Computed values

Within PET-OMat-S (machine-learned potential), monoclinic Zr3Ni2Ge4 [C2/m, No. 12] is found to have a formation energy from the elements of -0.68 eV atom⁻¹. Within DFT (r2SCAN), monoclinic Be2Ge2PSbAs2 [C2, No. 5] is found to have a formation energy from the elements of -0.18 eV atom⁻¹. Within r2SCAN+SOC, hexagonal PdCa3Ba [P6_3/mmc, No. 194] (remark: doubtful: it includes the strain energy of another functional's geometry) is found to have a formation energy from the elements of -0.29 eV atom⁻¹. Co4SiGe3 [Cm] was studied in DFT-LDA (remark: doubtful: it includes the strain energy of another functional's geometry), where its formation energy from the elements equals -0.38 eV atom⁻¹. Within hybrid DFT (HSE06), cubic NiCu3Se4 [P-43m, No. 215] is found to have a formation energy from the elements of -0.11 eV atom⁻¹. CuAgHgSiSe2Te2 [Aem2] was studied in DFT-LDA (remark: doubtful: it includes the strain energy of another functional's geometry), where its formation energy from the elements equals -0.13 eV atom⁻¹. monoclinic Cd4Pd4SrBa5 [C2/m, No. 12] was studied in DFT (r2SCAN), where its formation energy from the elements equals -0.46 eV atom⁻¹. Within PET-OMat-S (machine-learned potential), tetragonal CuTiHf [I4mm, No. 107] is found to have a formation energy from the elements of -0.13 eV atom⁻¹. rhombohedral Ga3Ni4Mg [R-3m, No. 166] was studied in DFT (PBEsol), where its formation energy from the elements equals -0.40 eV atom⁻¹. Within MACE-MPA-0 (machine-learned potential), triclinic Sr4Ba2Te5S [P-1, No. 2] is found to have a formation energy from the elements of -1.81 eV atom⁻¹. Within r2SCAN+D3(BJ), monoclinic TaAlSe3S [C2/m, No. 12] is found to have a formation energy from the elements of -0.92 eV atom⁻¹. tetragonal AlInSr6 [I4/mmm, No. 139] was studied in DFT (r2SCAN), where its formation energy from the elements equals -0.17 eV atom⁻¹.